## FeCo4 (I4/m), (110) surface, 13.2 Å film
r2SCAN+rVV10 results
electron work function: 4.27 eV

## BaAuGe (P-6m2, No. 187), (11-20) facet, 8.9 Å film
DFT-HSE06 results
electron work function: 3.11 eV

## HfIrSn (F-43m, No. 216), (110) facet, 4.5 Å film
DFT-HSE06 results
electron work function: 4.30 eV

## Nb6Ni7 (R-3m), (10-11) surface, 12.4 Å film
DFT-PBEsol results
electron work function: 4.22 eV

## FePd2Cu, (100) film, about 8 Å thick ({110} on the underlying tetragonal axes)
DFT (LDA) results
electron work function: 4.89 eV

## Zr2PdAl, (110) film, about 11 Å thick, with In for the outermost Al
TM results
electron work function: 3.99 eV

## Hf6SnC (R-3, No. 148), (11-20) facet, 4.2 Å film
DFT-r2SCAN results
electron work function: 3.65 eV

## Ag2Te3 (Immm, No. 71), (010) facet, 8.7 Å film
HISS results
remark: doubtful
electron work function: 3.82 eV

## MgLaAu2Zn2 (P-3m1), (10-10) surface, 15.5 Å film
TASK results
electron work function: 3.79 eV

## RhIn2, (10-10) thin film, about 13 Å thick, with Mg for the outermost In
DFT-PBEsol results
electron work function: 3.73 eV

## Pd4AuIn (C2/m, No. 12), (100) facet, 16.8 Å film
DFT-r2SCAN results
electron work function: 4.43 eV

## MoP (I41md, No. 109), (110) facet, 5.6 Å film
BEEF-vdW results
electron work function: 4.68 eV

## TiBi2 (I4/mcm, No. 140), (101) facet, 8.9 Å film
r2SCAN+rVV10 results
electron work function: 4.09 eV

## MgMnCu2S4 (I-42m, No. 121), (100) facet, 5.3 Å film
DFT (LDA) results
electron work function: 5.13 eV

## Mg2Rh (I4/mmm, No. 139), (110) facet, 4.5 Å film
v2-sregTM results
electron work function: 4.00 eV

## MoSi2-type OsAl2, (001) facet, 4.1 Å film
DFT-r2SCAN results
remark: doubtful
electron work function: 3.50 eV